DFT-LDA gives hexagonal TiSe2 in P63mc (remark: without LO-TO splitting) a maximum zone-center phonon frequency (no LO-TO splitting) of 324 cm⁻¹.

MACE-MPA-0 (machine-learned potential) predicts that InPtAl5 in P4/mmm (remark: without LO-TO splitting) has a maximum zone-center phonon frequency (no LO-TO splitting) of 281 cm⁻¹.